{"compound": "TaC", "space_group": "I4/mmm", "system": "substitutional F impurity at the C site (F_C), -2% biaxial strain in the (001) plane, 1/16 doping", "method": "PBE", "remark": "doubtful: the k-mesh, or the interpolation on it, may be too coarse", "electronic density of states near the Fermi level (within about 0.4 eV) [states/eV per atom]": 0.308}
{"compound": "SnSi3C4", "space_group": "P3m1", "system": "neutral Si-on-C antisite (site 3 of 4), under -1.5% of biaxial strain in the (0001) plane (on the ordered crystal's own axes), 32-atom cell, from the pure elements", "method": "PBEsol", "formation energy [eV]": 3.90}
{"compound": "ScNbCS", "space_group": "R3m", "method": "SCAN", "electronic density of states near the Fermi level (within about 0.4 eV) [states/eV per atom]": 0.333}
{"compound": "TiO2", "space_group": "P3221", "system": "(10-11) face, 3.9 Å slab", "method": "HSE06", "ionization potential (IP) [eV]": 8.52, "measured": "TiO2 (anatase, I41/amd): ionisation energy 7.3 eV (valence band maximum relative to vacuum)"}
{"compound": "Ga5AlP6", "space_group": "Cm", "method": "HSE06@PBE", "computed minimum direct band gap [eV]": 2.432}
{"compound": "PtGe2", "space_group": "Pnnm", "system": "(010) face, 15.5 Å slab", "method": "PBEsol", "work function [eV]": 4.63}
{"compound": "rock-salt PbTe", "space_group": "Fm-3m", "system": "(001) surface, 16.1 Å film", "method": "WC", "ionization potential (IP) [eV]": 4.66, "measured": "PbTe (Fm-3m): ionisation energy 5 eV (sum of gap and electron affinity)"}
{"compound": "IrAsI", "space_group": "P3m1", "method": "PBE+D3(BJ)", "remark": "doubtful", "length of lattice vector c [Å]": 5.350}
{"compound": "FeSbAs", "space_group": "Pmn21", "method": "PBEsol", "remark": "doubtful", "electronic density of states near the Fermi level (within about 0.2 eV) [states/eV per atom]": 0.376}
{"compound": "In2TeSe", "space_group": "P1", "system": "S substituting for Se (site 3 of 4), 1 in 8", "method": "LDA", "remark": "doubtful: it includes the strain energy of another functional's geometry", "substitution energy [eV]": -0.22}
{"compound": "CuAl2-type Ta2Ni", "space_group": "I4/mcm", "system": "(101) surface, 9.4 Å film", "method": "PBE", "electronic density of states near the Fermi level (within about 0.2 eV) [states/eV per atom]": 1.043}
{"compound": "Co2PtSi6", "space_group": "Immm", "system": "(001) face, 11.5 Å slab", "method": "PBE", "electronic density of states near the Fermi level (within about 0.2 eV) [states/eV per atom]": 0.465}